DFT results

Q: What does RPBE//rev-vdW-DF2 give for the reaction CH3CH2I* → C2H5* + I* on Ir(111) precovered with 11.6 F per nm² (1.03 nm² cell)?
A: The ETS − EIS, with the adsorbed reactant as initial state is 0.58 eV, the reverse activation barrier from the separately adsorbed products is 1.19 eV and the ETS(covered) − ETS(clean), both relative to the gas phase is -0.68 eV.

Q: What does RPBE//rev-vdW-DF2 give for the SiF(a) → F(a) + Si(a) dissociation step on the Rh(100) facet?
A: The ETS − EIS, with the adsorbed reactant as initial state is 2.20 eV.

Q: What does optB88-vdW//rev-vdW-DF2 give for the reaction RuCp2* → Ru(Cp)* + (Cp)* on Al-terminated RuAl(100) precovered with 2.5 (Cp) per nm² (1.61 nm² cell) (remark: the same calculation in rev-vdW-DF2 missed its lab check on clean surfaces' barriers; only an estimate, as no saddle converged)?
A: The ETS − EIS, with the adsorbed reactant as initial state is 2.75 eV and the ETS relative to the gas-phase reactant is 1.92 eV.

Task: estimate the rev-vdW-DF2 result for the surface reaction Mo(acac)3(ads) → Mo(acac)2(ads) + acac(ads) on Mo(110) at an initial B coverage of 24.0 nm⁻² (1.75 nm² cell, acac: acetylacetonate) (remark: this method missed its lab check on clean surfaces' barriers; the search may have missed a lower arrangement of the layer; DFT didn't follow the whole path).
Answer: ETS − EIS, with the adsorbed reactant as initial state 0.76 eV and ETS relative to the gas-phase reactant -1.48 eV

Q: What does r²SCAN+rVV10//rev-vdW-DF2 give for the reaction SiH3N(CH3)2* → SiH2N(CH3)2* + H* on Si-terminated tetragonal MoSi2(112) precovered with 1.8 C6H6 per nm² (1.65 nm² cell) (remark: the same calculation in rev-vdW-DF2 missed its lab check on clean surfaces' barriers; an adsorbed state may be short-lived; the barrier may be too high, as the path starts above the reactants' lowest state)?
A: The ETS − EIS, with the adsorbed reactant as initial state is 0.76 eV.

Q: What does optB88-vdW//rev-vdW-DF2 give for the reaction NH3* → NH2* + H* on Ru(10-15) precovered with 1.2 DMBD per nm² (1.69 nm² cell, dmbd: 2,3-dimethylbutadiene) (remark: the same calculation in rev-vdW-DF2 missed its lab check on clean surfaces' barriers)?
A: The ETS − EIS, with the adsorbed reactant as initial state is 0.78 eV and the reverse activation barrier from the separately adsorbed products is 1.50 eV.

Q: What does RPBE//rev-vdW-DF2 give for the reaction cyclo[C(CH3)(NCH3)N(CH3)SiH2]* → SiH2N(C(CH3)(NCH3))(CH3)* on Ni/Si-terminated NiSi(010) (axes b < a < c) (remark: a bond is so stretched that an adsorbate may be little more than its pieces; the barrier may be far too high, as the path may not begin at the reactant's lowest pose; the path may not begin at the reactant's pose)?
A: The ETS − EIS, with the adsorbed reactant as initial state is 0.31 eV.

Task: estimate the r²SCAN+rVV10//rev-vdW-DF2 result for the reaction (Cp)* → CHCHCHCHCH* on Al-terminated NiAl(100) (remark: the same calculation in rev-vdW-DF2 missed its lab check).
Answer: ETS − EIS, with the adsorbed reactant as initial state 1.66 eV

Q: What does r²SCAN+rVV10//rev-vdW-DF2 give for the reaction TiCl4* → TiCl3* + Cl* on Si-terminated C54-TiSi2(111) precovered with 8.8 CH3 per nm² (1.36 nm² cell) (remark: the same calculation in rev-vdW-DF2 missed its lab check on clean surfaces' barriers; the surface itself rearranges; an adsorbed state may be short-lived; may include a further rebuilding of the surface)?
A: The ETS − EIS, with the adsorbed reactant as initial state is 1.45 eV.

Task: estimate the rev-vdW-DF2 result for the reaction Co(iPr-amd)2* → Co(iPr-amd)* + iPr-amd* on Si-terminated CoSi2(111) precovered with 6.1 Co per nm² (1.49 nm² cell, iPr-amd: N,N'-diisopropylacetamidinate) (remark: this method missed its lab check on clean surfaces' barriers; the program warned about an electronic state; DFT didn't follow the whole path).
Answer: ETS − EIS, with the adsorbed reactant as initial state 0.44 eV

Q: What does r²SCAN+rVV10//rev-vdW-DF2 give for the dissociation of adsorbed Hf(NH2)F4 into adsorbed Hf(NH)F4 and H on the Hf/N-terminated HfN(100) surface (remark: the same calculation in rev-vdW-DF2 missed its lab check)?
A: The ETS − EIS, with the adsorbed reactant as initial state is 1.28 eV.

Task: estimate the rev-vdW-DF2 result for the reaction Al(CH3CH(CH2)CH3)3Cl* → Al(CH3CH(CH2)CH3)3* + Cl* on Al/Cu-terminated θ-CuAl2(101) (remark: this method missed its lab check).
Answer: ETS − EIS, with the adsorbed reactant as initial state 0.56 eV

Task: estimate the optB88-vdW//rev-vdW-DF2 result for the reaction Pt(CH2CHCH2)2* → Pt(CH2CHCH2)* + CH2CHCH2* on Si-terminated PtSi(011) (axes b < a < c) precovered with 2.5 H per nm² (1.58 nm² cell) (remark: the same calculation in rev-vdW-DF2 missed its lab check on clean surfaces' barriers; the saddle is mainly another motion than the bond's breaking).
Answer: ETS − EIS, with the adsorbed reactant as initial state 0.34 eV, ETS relative to the gas-phase reactant -3.45 eV and ETS(covered) − ETS(clean), both relative to the gas phase -0.03 eV

Task: estimate the optB88-vdW//rev-vdW-DF2 result for the reaction Al(Me-amd)(C2H5)2* → Al(Me-amd)(C2H5)* + C2H5* on Al-terminated Ni2Al3(10-11) (Me-amd: N,N'-dimethylacetamidinate) (remark: the same calculation in rev-vdW-DF2 missed its lab check; further bonds break past the saddle).
Answer: ETS − EIS, with the adsorbed reactant as initial state 0.78 eV and ETS relative to the gas-phase reactant -1.67 eV